β-Si3N4(0001) with 6.0 × 10¹⁴ cm⁻² OH and 6.0 × 10¹⁴ cm⁻² NH, 3-hexyne adsorbed, A = 1.50 nm² per cell by r2SCAN+rVV10 (remark: not checked against measurements; the slab has a lower form) → non-dissociative adsorption energy (negative if bound) -0.65 eV
methylated amorphous SiO2 (a model of SiOCH), with 2.8 Si-CH3 and 1.4 OH per nm², bis(ethylcyclopentadienyl)ruthenium adsorbed on a full inhibitor layer of pivalic acid (bound by tBuCOOH + OH* → C5H9O2* + H2O; 0.7 per nm²), 1.45 nm² cell by rev-vdW-DF2//r2SCAN+rVV10 (remark: not checked against measurements; one patch of a glass that a learned potential made; the slab may have a lower form) → non-dissociative adsorption energy (negative if bound) -0.69 eV
TiN (100), bare, bis(ethylcyclopentadienyl)ruthenium adsorbed on a full inhibitor layer of acetylacetone (enol) (bound by Hacac → C5H7O2* + ½ H2; 3.4 per nm²), A = 1.78 nm² per cell by rev-vdW-DF2//r2SCAN+rVV10 (remark: not checked against measurements; its electronic state is in doubt) → non-dissociative adsorption energy (negative if bound) -0.53 eV
amorphous Al2O3 surface with an OH density of 7.2 nm⁻², (3-aminopropyl)triethoxysilane adsorbed, A = 1.11 nm² per cell by ωB97M-V//r2SCAN+rVV10 (remark: not checked against measurements; crowded by its periodic images; one patch of a glass that a learned potential made; the slab has a lower form) → non-dissociative adsorption energy (negative if bound) -2.40 eV
bare Ru(0001), tetrakis(dimethylamido)hafnium adsorbed on a full inhibitor layer of bis(dimethylamino)dimethylsilane (bound by SiMe2(NMe2)2 → SiC6H17N2* + ½ H2; 1.9 per nm²), 1.57 nm² cell by r2SCAN+rVV10 (remark: not checked against measurements) → non-dissociative adsorption energy (negative if bound) -0.74 eV
bare W(110), (cyclopentadienyl)tris(dimethylamido)hafnium adsorbed on a full inhibitor layer of C6H6 (bound by C6H6 → C6H5* + ½ H2; 2.7 per nm²), less one molecule per cell,, 1.48 nm² cell by optB88-vdW//r2SCAN+rVV10 (remark: not checked against measurements) → non-dissociative adsorption energy (negative if bound) -1.71 eV
amorphous HfO2 surface with an OH density of 6.7 nm⁻², HfCl4 adsorbed on a full inhibitor layer of HCOOH (bound by HCOOH + OH* → CHO2* + H2O; 6.7 per nm²), less one molecule per cell,, A = 1.19 nm² per cell by r2SCAN+rVV10 (remark: not checked against measurements; one patch of a glass that a learned potential made) → non-dissociative adsorption energy (negative if bound) -1.33 eV